DFT results

Zn4SeS3 in R3m by r2SCAN+rVV10 → calculated least direct gap 2.14 eV
Cu2MgSiSe3S in Cm by HSE06 → complexity factor of the holes in HSE06 1.1, hole mass in HSE06, in the lightest direction 0.50 mₑ, hole mass in HSE06, in the heaviest direction 1.70 mₑ, least vertical distance from the holes' band to the next, near its edge, in HSE06 0.04 eV, assured complexity factor of the holes in HSE06 1.1, assured density-of-states mass of the holes in HSE06 0.89 mₑ
Li3TaO4 in P2/c by a fit to the RPA's screening (on r2SCAN's bands) → inverse range of the screening 1.41 Å⁻¹
nickel aluminum germanide Ni3Al15Ge4 in Im-3m, (111) surface, spin polarization neglected by r2SCAN → surface energy 1.2 J/m2
Ti6CN in P-31c by PBEsol → bulk modulus 159 GPa
Mn6AlGe in P4/mmm by r2SCAN+rVV10 → density 6.89 g/cm³, energy above competing phases -18 meV/atom, cohesive energy 3.77 eV/atom, states at Fermi level 0.47 per eV per atom
lutetium beryllium germanide LuBeGe in P-6m2 by r2SCAN+rVV10 → net magnetic moment 0.0 μB/atom
Hg8Cd3CrTe12 in P1 by r2SCAN+rVV10 → density 7.13 g/cm³, energy above competing phases 45 meV/atom, cohesive energy 2.06 eV/atom